[r²SCAN+rVV10] YAgOSe in R-3m, (11-20) surface, 9.9 Å film: γ_surf = 0.79 J/m²
[DFT (LDA)] CaAu₂GaAl in No. 129, (100) facet, 8.6 Å thin film (remark: doubtful: it includes the strain energy of another functional's geometry): γ_surf = 1.11 J/m²
[r²SCAN+SOC] YAgS₂ in No. 10, (100) facet, 6.5 Å thin film (remark: doubtful: it includes the strain energy of another functional's geometry): γ_surf = 0.41 J/m²
[HISS] Pd₄Au₃ in No. 71, (010) facet, 7.9 Å thin film (remark: doubtful: it includes the strain energy of another functional's geometry): γ_surf = 1.35 J/m²
[r²SCAN+SOC] KPdH in No. 63, (100) facet, 13.6 Å thin film (remark: doubtful: it includes the strain energy of another functional's geometry): γ_surf = 0.34 J/m²
[PBEsol+D3(BJ)] imiterite (Ag₂HgS₂), (010) facet, 15.7 Å thin film (remark: doubtful: it includes the strain energy of another functional's geometry): γ_surf = 0.92 J/m²
[r²SCAN+SOC] SrRuIrGa₂ in No. 119, (100) facet, 8.5 Å thin film (remark: doubtful: it includes the strain energy of another functional's geometry): γ_surf = 1.52 J/m²
[BEEF-vdW] Ta3Mo5 in I4mm, (100) surface, 11.2 Å film (remark: doubtful: it includes the strain energy of another functional's geometry): γ_surf = 2.89 J/m²
[rMS-RPBEl] ordered SrMg₀.₅Zn₀.₅ in No. 123, (110) facet, 5.5 Å thin film (remark: doubtful: it includes the strain energy of another functional's geometry): γ_surf = 0.42 J/m²
[DFT-HSE06] Sr₂Pt₂In in No. 15, (010) facet, 5.9 Å thin film (remark: doubtful: it includes the strain energy of another functional's geometry): γ_surf = 0.91 J/m²
[DFT-HSE06] BaTiBi₃ in No. 194, (101̄0) facet, 6.5 Å thin film (remark: doubtful: it includes the strain energy of another functional's geometry): γ_surf = 0.27 J/m²
[DFT-PBEsol] B₂CS in No. 122, (110) facet, 5.8 Å thin film: γ_surf = 1.84 J/m²